Calculated properties

## Ca1 F4 Zn1 [C2/c], neutral Cu interstitial, 24-atom cell
HSE06 results
calculated energy gap between occupied and unoccupied states: 1.040 eV
total spin moment per cell: 0.999 μ_B
maximum site-projected spin moment: 0.206 μ_B

## Si4 Ta1 Ti1 [F222], Si-site Ga (10-fold site), 1 in 24
GGA-PBEsol results
average DOS within approximately ±0.4 eV of the Fermi level: 0.264 states/eV per atom

## Se1 Te3 Ti1 W1, nanosheet
GGA-PBEsol results
average nearest-neighbor distance: 2.616 Å
thickness d from the bottommost to the topmost atom: 3.734 Å
cell parameter a: 3.444 Å
b-axis lattice constant: 6.160 Å
average nearest-neighbor distance around Te (CN = 3): 2.756 Å
average nearest-neighbor distance around Se (CN = 3): 2.508 Å

## Al1 Ga5 N6 [P3m1], N-site O (site 6 of 6), 16.7% O
r²SCAN results
calculated widest band gap in the vicinity of the Fermi level: 1.114 eV
calculated energy gap between occupied and unoccupied states: 0.000 eV

## S1 Se1 W1 [Cm]
TPSS results
remark: doubtful: it includes the strain energy of another functional's geometry
ΔE_f: -0.66 eV per atom

## Mo1 S2 Se2 W1 [Pm], Mo-site Ta (site 2 of 2), 1 in 4
LDA results
remark: doubtful
total spin moment per cell: 0.001 μ_B
maximum site-projected spin moment: 0.000 μ_B

## As2 Sn1 Zn1 [P3m1]
PET-MAD-S 1.6 (machine-learned potential) results
elastic stiffness constant C44: 22.91 GPa
Poisson's ratio (Hill): 0.269
v_L (polycrystal): 4.192 km s⁻¹
S-wave velocity of the polycrystalline material: 2.358 km s⁻¹
Debye temperature from elastic constants: 265.5 K
experiment: As2 Sn1 Zn1 (I-42d): transverse speed of sound 2.49 km/s; As2 Sn1 Zn1 (chalcopyrite, I-42d): Debye temperature 271 K

## Ge2 Si1 (100) [Imma], 4.0 Å film, hydrogen-capped
r²SCAN results
valence band maximum below the vacuum level: 5.09 eV

## LiCdO2 [R-3m], (11-20) surface, 8.0 Å film
GGA-PBEsol results
average nearest-neighbor distance: 2.032 Å
distance between the top and bottom atomic planes of the slab: 6.429 Å
closest atom–atom distance: 1.880 Å

## zinc blende AlAs (110), 12.2 Å film
r²SCAN results
valence band maximum below the vacuum level: 5.62 eV
experiment: AlAs (F-43m): ionisation energy 6 eV

## Ga1 In1 O6 Y2 [R3]
r²SCAN results
remark: doubtful: it includes the strain energy of another functional's geometry
ΔE_f: -2.83 eV per atom

## Mo1 S3 Se5 Ta3, nanosheet
GGA-PBE results
average DOS within approximately ±0.4 eV of the Fermi level: 0.524 states/eV per atom

## Li1 Mg2 Pt1 [R-3m], neutral Mg-on-Li antisite defect, under +2% of biaxial strain in the (111) plane, 32-atom cell, from the pure elements
PET-MAD-S 1.6 (machine-learned potential) results
ΔE_f: 0.29 eV

## Mo1 O8 Ta1 V1, nanosheet
r2SCAN+D3(BJ) results
directionally averaged hole effective mass (harmonic mean): 4.615 m₀
enthalpy of mixing from the two-dimensional end members V2MoO8 and Ta2MoO8 of the same structure type: 6.615 meV per atom

## Si4CGe3 [Cm], (010) surface, 3.7 Å film
LDA results
average nearest-neighbor distance: 2.062 Å
distance between the top and bottom atomic planes of the slab: 3.130 Å
closest atom–atom distance: 1.783 Å

## C1 Hf1 N1 Ti1 (11-20) [R3m], 9.5 Å film
GGA-PBEsol results
calculated band gap: 0.00 eV

## As2 Te3 [C2/m], nanosheet, 3 layers
PBEsol+D3 results
CBM depth below vacuum: 4.24 eV

## gamma-Ni (001), 5.2 Å film
PW91 results
total magnetic moment per atom: 0.70 μB per atom

## chalcopyrite MgSiAs2 [I-42d], neutral Mg-on-Si antisite defect, 32-atom cell, from the pure elements
BLYP results
remark: doubtful: it includes the strain energy of another functional's geometry
ΔE_f: 1.04 eV

## InTe [P63/mmc], sheet, 2 layers
r2SCAN+rVV10 results
cleavage energy: 0.23 J m⁻²

## As2 Ba1 Co1 Fe1 (100) [I-4m2], 3.9 Å film
GGA-PBEsol results
remark: doubtful
work function Φ: 4.34 eV

## Hg1 S2 Zn1 (11-20) [R3m], 5.9 Å film
PBE+U results
remark: doubtful: it includes the strain energy of another functional's geometry
surface energy σ: 0.25 J m⁻²

## β-Si3N4 [P63/m], neutral Si vacancy, 28-atom cell
LDA results
remark: doubtful: the moment doesn't fit the electron count, so bands are partly filled on this k-mesh
total spin moment per cell: 1.778 μ_B
maximum site-projected spin moment: 0.581 μ_B

## Pb1 Se4 Sn3 [Pm-3m], neutral Se-on-Pb antisite defect, 32-atom cell
LDA results
calculated energy gap between occupied and unoccupied states: 0.000 eV